Q: What does rev-vdW-DF2 give for Al substituting for Ge (site 1 of 3) in Ge3Sn3N8 [Pm] (1 in 6) (remark: doubtful)?
A: The net spin magnetization integrated over the cell is 0.011 μB and the largest atomic spin magnetic moment is 0.001 μB.

Task: estimate the PBEsol+U result for manganese substituting for cadmium (Mn(Cd)) in CdS [I-4m2] (25% Mn doping, +2% biaxial strain in the (001) plane).
Answer: net spin magnetization integrated over the cell 5 μB and largest atomic spin magnetic moment 4.519 μB

Q: What does GGA-PBE give for a neutral vacancy on the aluminum sublattice (V(Al)) in Ga2AlN3 [P3m1] (supercell size: 24 atoms) (remark: doubtful)?
A: The net spin magnetization integrated over the cell is 1 μB.

Q: What does LDA give for a neutral Al vacancy (next to 1 As and 3 P) in Al2AsP [P3m1] (32-atom cell) (remark: doubtful)?
A: The net spin magnetization integrated over the cell is 1.094 μB.

Q: What does GGA-PBEsol give for a neutral vacancy on the indium sublattice (V(In)) in ScCu2InO4 [P-3m1] ((0001)-oriented, in-plane biaxial strain of -1%, supercell size 32 atoms)?
A: The net spin magnetization integrated over the cell is 3 μB and the largest atomic spin magnetic moment is 0.216 μB.

Task: estimate the LDA result for a neutral vacancy on the nitrogen sublattice (V(N)) (site 2 of 8) in Ge2SiN4 [Pm] (supercell size: 42 atoms).
Answer: net spin magnetization integrated over the cell 1 μB and largest atomic spin magnetic moment 0.488 μB

Task: estimate the r²SCAN result for a neutral C vacancy (next to 2 C) in GeC3 [P-4m2] (32-atom cell) (remark: doubtful).
Answer: net spin magnetization integrated over the cell 1.914 μB

Task: estimate the GGA-PBEsol result for manganese substituting for silver (Mn(Ag)) in LiAgGa2Te4 [I-4] (on 1 of 4 sublattice sites).
Answer: net spin magnetization integrated over the cell 4.074 μB and largest atomic spin magnetic moment 3.680 μB

Q: What does PBE+D3 give for N substituting for O (site 2 of 2) in GaAlO3 [R32] (16.7% N)?
A: The net spin magnetization integrated over the cell is 1 μB and the largest atomic spin magnetic moment is 0.516 μB.

Q: What does GGA-PBEsol give for carbon substituting for nitrogen (C(N)) (next to 1 Al and 3 In) in In3AlN4 [Pm] (on 1 of 16 sublattice sites) (remark: doubtful: the moment doesn't fit the electron count, so bands are partly filled on this k-mesh)?
A: The net spin magnetization integrated over the cell is 0.632 μB and the largest atomic spin magnetic moment is 0.129 μB.

Task: estimate the r²SCAN result for a neutral Zn vacancy in Mg4ZnO5 [R-3m] (40-atom cell) (remark: doubtful: two programs disagree under PBEsol).
Answer: net spin magnetization integrated over the cell 2 μB and largest atomic spin magnetic moment 0.218 μB

Q: What does GGA-PBEsol give for copper substituting for magnesium (Cu(Mg)) in MgZnO2 [P-6m2] (on 1 of 8 sublattice sites)?
A: The net spin magnetization integrated over the cell is 1.001 μB and the largest atomic spin magnetic moment is 0.594 μB.

Q: What does r²SCAN give for hafnium substituting for tantalum (Hf(Ta)) in Li2TaNbO6 [R3] (on 1 of 4 sublattice sites)?
A: The net spin magnetization integrated over the cell is 1 μB and the largest atomic spin magnetic moment is 0.110 μB.

Q: What does GGA-PBE give for a neutral vacancy on the arsenic sublattice (V(As)) (site 1 of 7) in Ga3Al4As7 [Cm] (supercell size: 42 atoms) (remark: doubtful: the moment doesn't fit the electron count, so bands are partly filled on this k-mesh)?
A: The net spin magnetization integrated over the cell is 0.683 μB and the largest atomic spin magnetic moment is 0.038 μB.

Task: estimate the PBE+rVV10L result for Pb substituting for Al in wurtzite AlN [P63mc] (under +1% of biaxial strain in the (0001) plane, 6.25% Pb).
Answer: net spin magnetization integrated over the cell 0.973 μB and largest atomic spin magnetic moment 0.159 μB

Task: estimate the r²SCAN+rVV10 result for neutral lithium at an interstitial site (Li(i)) in Ba4Ti2PtO10 [Cmce] (supercell size: 34 atoms).
Answer: net spin magnetization integrated over the cell 1 μB and largest atomic spin magnetic moment 0.481 μB

Task: estimate the PBE+D3(BJ) result for carbon substituting for nitrogen (C(N)) (site 1 of 4) in alpha-Si3N4 (on 1 of 16 sublattice sites).
Answer: net spin magnetization integrated over the cell 1 μB and largest atomic spin magnetic moment 0.360 μB

Q: What does r²SCAN give for a neutral Ga vacancy (site 4 of 5) in Ga5AlN6 [Cm] (36-atom cell)?
A: The net spin magnetization integrated over the cell is 3 μB and the largest atomic spin magnetic moment is 0.256 μB.

Q: What does GGA-PBEsol give for lead substituting for gallium (Pb(Ga)) (site 1 of 3) in InGa3Al2As6 [P3m1] (on 1 of 12 sublattice sites) (remark: doubtful)?
A: The net spin magnetization integrated over the cell is 0.381 μB and the largest atomic spin magnetic moment is 0.042 μB.

Task: estimate the vdW-DF-cx result for a neutral Ge vacancy in β-Ge3N4 [P63/m] (28-atom cell).
Answer: net spin magnetization integrated over the cell 4 μB and largest atomic spin magnetic moment 0.721 μB

Q: What does rev-vdW-DF2 give for a neutral vacancy on the manganese sublattice (V(Mn)) in MnBi2Te4 [R-3m] ((0001)-oriented, in-plane biaxial strain of +3%, supercell size 28 atoms)?
A: The net spin magnetization integrated over the cell is 13.08 μB and the largest atomic spin magnetic moment is 3.970 μB.

Task: estimate the LDA result for a neutral vacancy on the oxygen sublattice (V(O)) in CdNiO2 [R-3m] (supercell size: 32 atoms) (remark: doubtful: the moment doesn't fit the electron count, so bands are partly filled on this k-mesh).
Answer: net spin magnetization integrated over the cell 0.876 μB and largest atomic spin magnetic moment 1.429 μB

Q: What does HSE03 give for a neutral vacancy on the titanium sublattice (V(Ti)) (site 1 of 2) in BaSrTi2O6 [R3m] (supercell size: 40 atoms) (remark: doubtful)?
A: The net spin magnetization integrated over the cell is 4 μB.

Task: estimate the LDA result for nitrogen substituting for oxygen (N(O)) (4-fold site) in InAl3O6 [R3] (doped with 4.17% nitrogen).
Answer: net spin magnetization integrated over the cell 1 μB and largest atomic spin magnetic moment 0.610 μB

Task: estimate the r²SCAN result for indium substituting for germanium (In(Ge)) in Si7Ge [Cm] (on 1 of 4 sublattice sites) (remark: doubtful).
Answer: net spin magnetization integrated over the cell 0.091 μB and largest atomic spin magnetic moment 0.011 μB

Task: estimate the rev-vdW-DF2 result for In substituting for Hf in Hf2TiS6 [P-3m1] (12.5% In) (remark: doubtful).
Answer: net spin magnetization integrated over the cell 0.197 μB and largest atomic spin magnetic moment 0.008 μB

Q: What does AM05 give for a neutral vacancy on the oxygen sublattice (V(O)) (site 5 of 8) in HfZrTi2O8 [Pmm2] (supercell size: 24 atoms) (remark: doubtful: the moment doesn't fit the electron count, so bands are partly filled on this k-mesh)?
A: The net spin magnetization integrated over the cell is 0.750 μB and the largest atomic spin magnetic moment is 0.074 μB.

Task: estimate the LDA result for a neutral vacancy on the indium sublattice (V(In)) (site 1 of 6) in In6AsSb5 [P3m1] (supercell size: 36 atoms) (remark: doubtful: the moment doesn't fit the electron count, so bands are partly filled on this k-mesh).
Answer: net spin magnetization integrated over the cell 0.636 μB and largest atomic spin magnetic moment 0.104 μB

Task: estimate the GGA-PBEsol result for Te substituting for P (site 1 of 2) in GaAl4P2Sb3 [Cm] (1 in 6) (remark: doubtful).
Answer: net spin magnetization integrated over the cell 0.107 μB and largest atomic spin magnetic moment 0.004 μB

Q: What does LDA give for a neutral C vacancy in 2H-SiC [P63mc] (48-atom cell)?
A: The net spin magnetization integrated over the cell is 0.012 μB and the largest atomic spin magnetic moment is 0.001 μB.

Task: estimate the HSE03 result for nitrogen substituting for oxygen (N(O)) (site 1 of 4) in KLaFeTaO6 [P4mm] (doped with 8.33% nitrogen) (remark: not the ground state).
Answer: net spin magnetization integrated over the cell 9 μB and largest atomic spin magnetic moment 3.705 μB

Task: estimate the LDA result for tin substituting for antimony (Sn(Sb)) in paraelectric SbSI (on 1 of 8 sublattice sites) (remark: doubtful: the moment doesn't fit the electron count, so bands are partly filled on this k-mesh).
Answer: net spin magnetization integrated over the cell 0.667 μB and largest atomic spin magnetic moment 0.166 μB